| Compound | Symmetry | System | Theory | Remark | Result |
|---|---|---|---|---|---|
| Ru2Al3 | I4/mmm | Rh migration by the vacancy mechanism, starting from Rh on Al's site and a vacancy of Al, whose lowest pair has Rh moved to Ru's site, rich limits set by the pure elements or spontaneous vacancies, ignoring other compounds | PBEsol on r2SCAN geometries | the same calculation in r2SCAN missed its lab check; an upper bound; diffusion in real samples may be far faster | Q with thermal equilibrium vacancies (Ru-rich limit) 2.71 eV; Q with thermal equilibrium vacancies (Al-rich limit) 3.83 eV |
| intermetallic Ni2Al3 | P-3m1, No. 164 | vacancy-assisted Re migration, substitutional on the Al site, paired with an Al vacancy, chemical potentials limited by the elemental phases or spontaneous vacancy formation, competing compounds neglected | RPBE on r2SCAN geometries | the same calculation in r2SCAN missed its lab check; diffusion in real samples may be far faster | Q with thermal equilibrium vacancies (Ni-rich limit) 2.82 eV; Q with thermal equilibrium vacancies (Al-rich limit) 3.81 eV |
| tungsten silicide (WSi2) | I4/mmm, No. 139 | vacancy-assisted Ga migration, substitutional on the Si site, paired with a Si vacancy, chemical potentials limited by the elemental phases or spontaneous vacancy formation, competing compounds neglected | r2SCAN | this method missed its lab check; may not be converged with the cell's size; diffusion in real samples may be far faster | Q with thermal equilibrium vacancies (W-rich limit) 2.44 eV; Q with thermal equilibrium vacancies (Si-rich limit) 2.91 eV |
| tantalum(III) nitride (TaN) | P-62m, No. 189 | vacancy-assisted W migration, substitutional on the Ta site, paired with a Ta vacancy, chemical potentials limited by the elemental phases or spontaneous vacancy formation, competing compounds neglected | PBEsol on r2SCAN geometries | the same calculation in r2SCAN missed its lab check; may not be converged with the cell's size; a lower path may be missing; diffusion in real samples may be far faster | Q with thermal equilibrium vacancies (Ta-rich limit) 7.03 eV; Q with thermal equilibrium vacancies (N-rich limit) 4.34 eV |
| titanium(IV) carbide (TiC) | Fm-3m, No. 225 | vacancy-assisted Be migration, substitutional on the Ti site, paired with a Ti vacancy, chemical potentials limited by the elemental phases or spontaneous vacancy formation, competing compounds neglected | r2SCAN | this method missed its lab check; a lower path may be missing; may be too low, as another hop didn't converge; diffusion in real samples may be far faster | Q with thermal equilibrium vacancies (Ti-rich limit) 8.63 eV; Q with thermal equilibrium vacancies (C-rich limit) 7.83 eV |
| gold (Au) | Fm-3m, No. 225 | vacancy-assisted Ni migration, on the Au sublattice, in a pair with one Au vacancy | optB86b-vdW on r2SCAN geometries | the same calculation in r2SCAN missed its lab check on differences between solutes | activation energy of diffusion with equilibrium vacancies 1.41 eV; diffusion activation energy at constant vacancy concentration 0.80 eV |
| molybdenum monophosphide (MoP) | P-6m2, No. 187 | vacancy-assisted In migration, substitutional on the P site, paired with a P vacancy, chemical potentials limited by the elemental phases or spontaneous vacancy formation, competing compounds neglected | RPBE on r2SCAN geometries | the same calculation in r2SCAN missed its lab check; diffusion in real samples may be far faster | Q with thermal equilibrium vacancies (Mo-rich limit) 3.32 eV; Q with thermal equilibrium vacancies (P-rich limit) 4.57 eV |
| titanium trialuminide (TiAl3) | I4/mmm, No. 139 | vacancy-assisted Nb migration, starting pair Nb_Al–V_Al, lowest pair with Nb at Ti's site, elemental or spontaneous-vacancy rich limits, no competing compounds | r2SCAN | this method missed its lab check; diffusion in real samples may be far faster | Q with thermal equilibrium vacancies (Ti-rich limit) 3.07 eV; Q with thermal equilibrium vacancies (Al-rich limit) 3.65 eV |
| titanium disilicide (TiSi2) | Cmcm, No. 63 | vacancy-assisted Re migration, replacing titanium, paired with a titanium vacancy, axes a < c < b, rich limits from the pure elements or spontaneous vacancy formation, competing compounds not considered | optB86b-vdW on r2SCAN geometries | the same calculation in r2SCAN missed its lab check; an upper bound; diffusion in real samples may be far faster | Q with thermal equilibrium vacancies (Ti-rich limit) 7.12 eV; Q with thermal equilibrium vacancies (Si-rich limit) 5.43 eV |
| tantalum aluminum carbide Ta2AlC | P63/mmc, No. 194 | vacancy-assisted Ir migration, on the Al sublattice, in a pair with one Al vacancy | RPBE on r2SCAN geometries | the same calculation in r2SCAN missed its lab check; diffusion in real samples may be far faster | equilibrium-vacancy diffusion activation energy with μ_Al set to bulk Al 3.56 eV |
| platinum dialuminide (PtAl2) | Fm-3m, No. 225 | vacancy-assisted Li migration, substitutional on the Al site, paired with an Al vacancy, chemical potentials limited by the elemental phases or spontaneous vacancy formation, competing compounds neglected | RPBE on r2SCAN geometries | the same calculation in r2SCAN missed its lab check; diffusion in real samples may be far faster | Q with thermal equilibrium vacancies (Pt-rich limit) 1.66 eV; Q with thermal equilibrium vacancies (Al-rich limit) 2.98 eV |
| titanium aluminum carbide Ti2AlC | P63/mmc, No. 194 | vacancy-assisted Ni migration, on the Al sublattice, in a pair with one Al vacancy | optB86b-vdW on r2SCAN geometries | the same calculation in r2SCAN missed its lab check; a lower path may be missing; diffusion in real samples may be far faster | equilibrium-vacancy diffusion activation energy with μ_Al set to bulk Al 3.66 eV |